First-principles data

Calculations on LaSeCl (Pnma) with r²SCAN+rVV10 yield a single-crystal elastic constant C11 of 111 GPa, a single-crystal elastic constant C12 of 53.3 GPa, a single-crystal elastic constant C13 of 44.1 GPa, a single-crystal elastic constant C22 of 110 GPa, a single-crystal elastic constant C23 of 52.6 GPa and a single-crystal elastic constant C33 of 118 GPa.
With r²SCAN+rVV10, we obtain for C<sub>16</sub>H<sub>26</sub>Co<sub>2</sub>O<sub>4</sub>P<sub>2</sub> (P-1) an average volume per atom of 9.8 A^3/atom.
With r2SCAN, we obtain for GaTaO<sub>4</sub> (Cmmm) an average Bader volume of Ga of 7.1 Å³, an average Bader volume of Ta of 8.9 Å³ and an average Bader volume of O of 12.3 Å³.
Calculations on Ba<sub>3</sub>SrTi<sub>4</sub>O<sub>12</sub> (I4mm) with r2SCAN yield an electron effective mass m<sub>n</sub>* (density of states) of 1.3 m_e, a CB effective density of states at room temperature of 3.7e+19 cm⁻³, an energy separation to the next conduction band of 0.32 eV, a hole effective mass of 1.5 m_e, an effective hole mass for density of states calculations of 3.0 m_e and a N<sub>v</sub> at room temperature of 1.3e+20 cm⁻³.
With r²SCAN+rVV10, we obtain for C<sub>15</sub>H<sub>15</sub>F<sub>3</sub>N<sub>4</sub>O<sub>2</sub> (P-1) an electron effective mass at 3° from [011] of 1.9 m_e, an electron effective mass along a direction 23° from [100] of 18 m_e and an electron effective mass at 21° from [1−11] of 46 m_e.
Calculations on LiTl<sub>2</sub>TaS<sub>4</sub> (C2) with r²SCAN+rVV10 yield a 6s-projected electron count per Tl site in the occupied bands of 1.9, a mean energy of the filled thallium 6s states measured from the valence band edge of -4.01 eV, a 6p-projected electron count per Tl site in the occupied bands of 0.9, a 5d-projected electron count per Ta site in the occupied bands of 3.6, a 3p-projected electron count per S site in the occupied bands of 4.6 and a mean energy of the filled sulfur 3p states measured from the valence band edge of -2.13 eV.
Calculations on Na<sub>3</sub>As (P6<sub>3</sub>/mmc) with r2SCAN yield a 4s-projected electron count per As site in the occupied bands of 1.8, a mean energy of the filled arsenic 4s states measured from the valence band edge of -9.01 eV, a 4p-projected electron count per As site in the occupied bands of 4.8 and a mean energy of the filled arsenic 4p states measured from the valence band edge of -0.85 eV.
Calculations on YbIrGe (Pnma) with r2SCAN yield a ΔE<sub>f</sub> of -0.87 eV atom⁻¹.
Calculations on ScCoNiIn (F-43m) with r2SCAN yield a total magnetic moment per atom of 0.00 μB/atom.
With HSE06, we obtain for Eu2BiInO7 (Imma) a theoretical minimum direct band gap of 2.20 eV.
Calculations on MgTa<sub>2</sub>Ru<sub>3</sub> (P4/mmm) with r2SCAN yield a DOS at the Fermi level (SOC included) of 0.17 per eV per atom and a spin-orbit-corrected cohesive energy E<sub>coh</sub> of 6.33 eV atom⁻¹.
With r²SCAN+rVV10 shifted to the HSE06 gap, we obtain for RbBa<sub>2</sub>LaTe<sub>4</sub> (P2/m) a theoretical optical absorption onset relative to E<sub>g</sub> of 0.79 eV, a direct optical absorption onset E<sub>onset</sub> at 10 μm⁻¹ of 2.58 eV, a direct-transition absorption coefficient α(589 nm) of 0.13 per μm and an ideal solar cell efficiency η (thickness L = 0.5 μm, direct absorption) of 11.2 %.
Calculations on Ag<sub>2</sub>MnGeSe<sub>4</sub> (Pmn2<sub>1</sub>) with r²SCAN+rVV10 yield a band gap pressure coefficient of 44.1 meV/GPa, a theoretical slope of E<sub>g</sub> versus the natural logarithm of volume of -2.20 eV, a theoretical rate of change of the minimum vertical gap with the natural logarithm of volume of -2.20 eV, a logarithmic volume derivative of the magnetic moment of 0.08 and a bulk modulus under hydrostatic loading of 49.9 GPa.
Calculations on Li<sub>3</sub>Zn<sub>2</sub>SbO<sub>6</sub> (C2/m) with r2SCAN yield a band gap pressure coefficient of 36.0 meV/GPa, a theoretical slope of E<sub>g</sub> versus the natural logarithm of volume of -4.02 eV, a theoretical rate of change of the minimum vertical gap with the natural logarithm of volume of -4.57 eV and a bulk modulus under hydrostatic loading of 112 GPa.
With r2SCAN, we obtain for NaBC<sub>4</sub>O<sub>8</sub> (Cmcm) a single-crystal elastic constant C44 of 17.7 GPa, a single-crystal elastic constant C55 of 3.9 GPa and a single-crystal elastic constant C66 of 9.0 GPa.
Calculations on Ta4ZnC2P (P-6m2) with r2SCAN yield a DOS at the Fermi level (SOC included) of 0.31 per eV per atom and a spin-orbit-corrected cohesive energy E<sub>coh</sub> of 6.90 eV atom⁻¹.
With r2SCAN, we obtain for LiTlHgF6 (P-31c) a 6s-projected electron count per Tl site in the occupied bands of 0.6, a mean energy of the filled thallium 6s states measured from the valence band edge of -5.11 eV, a 6p-projected electron count per Tl site in the occupied bands of 0.5, a mean energy of the filled thallium 6p states measured from the valence band edge of -2.92 eV, a 5d-projected electron count per Hg site in the occupied bands of 9.9 and a mean energy of the filled mercury 5d states measured from the valence band edge of -3.37 eV.
Calculations on Ag<sub>4</sub>Bi<sub>2</sub>O<sub>5</sub> (Pnna) with r2SCAN yield a 2p-projected electron count per O site in the occupied bands of 5.0 and a mean energy of the filled oxygen 2p states measured from the valence band edge of -3.12 eV.
With r2SCAN, we obtain for Sc2Ni4Zn5 (Fmmm) a magnitude of C<sub>Q</sub>(Ni) of 9.17 MHz and a maximum nickel nuclear quadrupole resonance (NQR) frequency of 4.59 MHz.
Calculations on Sc<sub>2</sub>S<sub>3</sub> (P-1) with r2SCAN yield a single-crystal elastic constant C11 of 127 GPa, a single-crystal elastic constant C12 of 36.3 GPa, a single-crystal elastic constant C13 of 36.0 GPa, a single-crystal elastic constant C22 of 125 GPa, a single-crystal elastic constant C23 of 35.7 GPa and a single-crystal elastic constant C33 of 108 GPa.
With r2SCAN, we obtain for Ba2AgSn3 (Fmmm) a Fermi-level density of states of 0.23 per eV per atom.
With r²SCAN+rVV10, we obtain for LaThSe2 (R-3m) a DOS at the Fermi level (SOC included) of 0.66 per eV per atom.
With r²SCAN+U, we obtain for Cu<sub>2</sub>NiO<sub>4</sub> (Fdd2) a V<sub>zz</sub> at the Cu nucleus of -14.6 ×10²¹ V/m², a η<sub>Q</sub>(Cu) of 0.01, a magnitude of C<sub>Q</sub>(Cu) of 77.5 MHz, a maximum copper nuclear quadrupole resonance (NQR) frequency of 38.7 MHz, a V<sub>zz</sub> at the Ni nucleus of -5.60 ×10²¹ V/m² and a η<sub>Q</sub>(Ni) of 0.11.
Calculations on RhPd<sub>2</sub>Sb<sub>6</sub> (P-31m) with r2SCAN yield an ω<sub>p</sub> of 3.80 eV, a root mean square (RMS) electron velocity on the Fermi surface of 5.86 ×10⁵ m/s, an interconnect figure of merit ρλ of 20.6 ×10⁻¹⁶ Ω m², an ω<sub>p</sub>,min of 3.63 eV, a largest principal plasma frequency of 4.11 eV and a ρ<sub>0λ</sub> along the best axis of 17.6 ×10⁻¹⁶ Ω m².
With r²SCAN+rVV10, we obtain for Rb<sub>2</sub>ZnBr<sub>4</sub> (P2<sub>1</sub>/c) a minimum Zn–Br interatomic distance of 2.38 Å and a minimum Rb–Br interatomic distance of 3.40 Å.
Calculations on Ti<sub>2</sub>Ga<sub>5</sub> (P4/mbm) with r2SCAN yield a single-crystal elastic constant C11 of 194 GPa, a single-crystal elastic constant C12 of 48.8 GPa, a single-crystal elastic constant C13 of 61.3 GPa, a single-crystal elastic constant C33 of 205 GPa, a single-crystal elastic constant C44 of 85.5 GPa and a single-crystal elastic constant C66 of 53.4 GPa.
Calculations on NpTiCl<sub>6</sub> (C2/m) with r²SCAN+U+rVV10 yield a theoretical minimum direct band gap of 0.81 eV and a theoretical fundamental gap including spin–orbit effects of 0.51 eV.
With r2SCAN, we obtain for MgRhPtSn (I-4m2) an orbital-resolved DOS at E<sub>F</sub> for Rh 4d (eV⁻¹ per Rh atom) of 0.36, an orbital-resolved DOS at E<sub>F</sub> for Pt 5d (eV⁻¹ per Pt atom) of 0.17, an orbital-resolved DOS at E<sub>F</sub> for Sn 5s (eV⁻¹ per Sn atom) of 0.045 and an orbital-resolved DOS at E<sub>F</sub> for Sn 5p (eV⁻¹ per Sn atom) of 0.29.
Calculations on Pd<sub>4</sub>Ag<sub>3</sub>Ga (I4/mmm) with r2SCAN yield an orbital-resolved DOS at E<sub>F</sub> for Pd 4d (eV⁻¹ per Pd atom) of 0.16, an orbital-resolved DOS at E<sub>F</sub> for Ag 4d (eV⁻¹ per Ag atom) of 0.053, an orbital-resolved DOS at E<sub>F</sub> for Ga 4s (eV⁻¹ per Ga atom) of 0.079 and an orbital-resolved DOS at E<sub>F</sub> for Ga 4p (eV⁻¹ per Ga atom) of 0.33.
Calculations on Ca<sub>3</sub>Ta<sub>2</sub>O<sub>8</sub> (C2/c) with r2SCAN yield an incompressibility of 110 GPa.
Calculations on Ba<sub>8</sub>PtIn<sub>2</sub> (C2/m) with r2SCAN yield a DOS at the Fermi level (SOC included) of 0.71 per eV per atom.
With r2SCAN, we obtain for CaLaRhGa (Amm2) a 4s-projected electron count per Ga site in the occupied bands of 1.4, a DOS-weighted average of E − E<sub>F</sub> over occupied Ga 4s states of -6.28 eV, a 4p-projected electron count per Ga site in the occupied bands of 2.5 and a DOS-weighted average of E − E<sub>F</sub> over occupied Ga 4p states of -1.89 eV.